We ran DD-RSH-CAM on the Se_S[0] defect (site 3 of 4) in Zn₅CdS₄Se₂ [Pm] (supercell size: 24 atoms) and found that its calculated widest gap near the Fermi level is 3.203 eV and its calculated gap between filled and empty levels is 3.203 eV.